| Formula | Symmetry | Case | Functional | Remark | Result |
|---|---|---|---|---|---|
| Ti(CH3)2Cl2/γ-TiAl(110) (Al-terminated) | - | - | RPBE//rev-vdW-DF2 | the same calculation in rev-vdW-DF2 missed its lab check | formation energy ΔEf with respect to solid titanium and gaseous CH4, HCl and H2 -1.91 eV |
| O at a subsurface interstitial site of the Al/Ni-terminated NiAl(110) surface | - | 1.4 O atoms/nm², most stable site 2.15 to 4.3 Å deep | rev-vdW-DF2 | this method missed its lab check on pure metals | oxygen absorption energy from H2O gas with release of H2 gas (positive = endothermic) 1.16 eV; ΔE relative to on-surface O 2.00 eV |
| gas-phase dissociative electron attachment e⁻ + MoCl(OEt) → Mo(OEt)⁻ + Cl | - | - | B2GP-PLYP-D3(BJ)//ωB97X-D3(BJ) | not checked against measurements | 0 K thermochemical threshold energy 3.76 eV |
| baddeleyite-type HfO2 | - | interstitial B atom, net spin 0 μB at charge +3 and 1 μB at charge +2, in a metastable form at charge +3 | DD-r²SCAN | one charge is never the lowest (negative U) | mass-weighted displacement ΔQ between charge states +3 and +2 3.21 amu^½ Å; largest atomic displacement between the +3 and +2 charge states 0.44 Å |
| PH3 adsorbed on the clean Cu(100) surface | - | coverage 0.99 per nm², intact | r²SCAN+rVV10 | - | energy cost of deforming the surface to its adsorbed geometry 0.03 eV; molecular deformation energy on adsorption 0.04 eV; interaction energy between the distorted adsorbate and distorted surface -1.12 eV; E_ads,nl (nonlocal dispersion part of the adsorption energy) -0.21 eV; zero-point energy change upon adsorption (ΔZPE) 0.06 eV; maximum harmonic frequency of the adsorbate 2406 cm-1 |
| Er-substituted AlN in the rocksalt structure (Er cation-site fraction 50%) | - | stress-free, one quasi-random Al24Er24N48 cell | r²SCAN+rVV10 | this method missed its lab check | relative energy with respect to the wurtzite phase 195.7 meV per formula unit |
| gaseous Ni(MeCp)(allyl) | - | name: (allyl)(methylcyclopentadienyl)nickel | binary-encounter-Bethe (BEB) theory on Hartree-Fock orbitals with an ωB97M-V threshold | not checked against measurements; its ionization threshold is unsure; Hartree-Fock's electronic state may differ from DFT's | total electron ionization (EI) cross-section maximum 22.2 Å²; electron ionization (EI) cross-section peak energy 84 eV |
| single Ir adatom on the Ir_0.75Ag_0.25 surface alloy on Ir(111) (alloyed in the top layer only) | - | - | transition-state theory on r²SCAN+rVV10 | not checked against measurements; the added element's arrangement is assumed | surface-diffusion hop rate per path, lowest-barrier direction, 25 °C 1.1e-17 s⁻¹; surface-diffusion hop rate per path, lowest-barrier direction, 100 °C 9.3e-12 s⁻¹; surface-diffusion hop rate per path, lowest-barrier direction, 250 °C 5.1e-05 s⁻¹; surface-diffusion hop rate per path, lowest-barrier direction, 400 °C 0.28 s⁻¹ |
| Si(100)-(2×1):F with one F on each dimer atom | - | etch step (*Si)2(*SiF)Si• + HBr(g) → (*Si)2(*SiF)SiBr + H(g) (the dangling bond taking Br from HBr), 1.18 nm² cell | HSE06-D3(BJ)//r²SCAN+rVV10 | not checked against measurements | binding energy of the reactant on the surface before reaction (negative if bound) -0.34 eV; energy change of reaction, separated reactants to products after desorption 0.25 eV; ΔE from separated reactants to adsorbed products, prior to desorption 0.23 eV; E_des of the gaseous product 0.01 eV |
| gas-phase reaction AlH3 + H2O → AlH2(OH) + H2 | - | - | r²SCAN-D4//PBE0-D3(BJ) | not checked against measurements; the reactants first form a complex; the barrier from the reactants' complex may be much higher | enthalpy of activation at 298 K (one step, relative to separated reactants) -45.4 kJ/mol |
| C in place of one Ti atom 2.2 Å below the TiN(100) surface | - | C relaxes off the site | BEEF-vdW on rescaled rev-vdW-DF2 geometries | the same calculation in rev-vdW-DF2 missed its lab check on pure metals; metastable, as a structure with a displaced host atom lies over 1 eV lower; reference state: run without spin, though it may be magnetic | segregation energy ΔE_seg referenced to a like site 4.2 Å beneath the surface (negative values favour this site) -0.08 eV |
| Al3Ta-on-Al3Ta(110) thermal ALD (Al-terminated starting surface, TaCl5 pulse then AlH(CH3)2 pulse) | - | doses: 10 Pa for 2 s then 100 Pa for 10 s, with 5 s purges | a mean-field microkinetic model on rev-vdW-DF2 (worse than guessing on published processes) | this model missed its lab check; saturation is unsure, as dense layers rebuild the surface; by-products leave only because the model's crowding weakens their binding; growth; the amount may depend on the film's assumed reach; the co-reactant alone keeps depositing its own metal | net growth per cycle of aluminum at a deposition temperature of 200 °C 5.1 atoms/nm²; net growth per cycle of tantalum at a deposition temperature of 200 °C 2.5 atoms/nm² |
| gaseous (SiMe2OMe)2O | - | name: 1,3-dimethoxytetramethyldisiloxane | r²SCAN-D4//ωB97X-D3(BJ) | not checked against measurements | adiabatic ionisation energy to the rearranged cation 8.31 eV |
| β-Si3N4 | P63/m, hexagonal | substitutional C on the Si site neighboring a Si-site vacancy, charge 0, spin 1, about C1 symmetry, nucleus: Si with 4 N at 1.72 to 1.74 Å, 1.72 Å from the atom with the most spin | PBEsol on HSE06 geometries | the ground state is unsure | Voronoi spin population of the atom 0.005 electrons |
| AlMe2Cl adsorbed on Si0.5Ge0.5(100)-(2×1), with one H on each dimer atom | - | coverage 0.82 per nm², intact | HSE06-D3//r²SCAN+rVV10 | not checked against measurements; one random arrangement of the alloy | ΔE_ads relative to ½ [Al(CH3)2Cl]2(g) -0.09 eV |
| formation of surface-bound methylcyclopentadienyl and SiI2 from adsorbed cyclo[C(CH3)(SiI2)CHCHCHCH] on the Si termination of PtSi(011) (lattice constants b < a < c) | - | - | harmonic transition-state theory on rev-vdW-DF2 | this method missed its lab check on barriers | lg(k_fwd/s⁻¹) at 200 °C -0.1; lg(k_fwd/s⁻¹) at 300 °C 2.4; lg(k_fwd/s⁻¹) at 400 °C 4.1; log10(k_rev/s⁻¹) at 300 °C, per site at unit coverages 3.9 |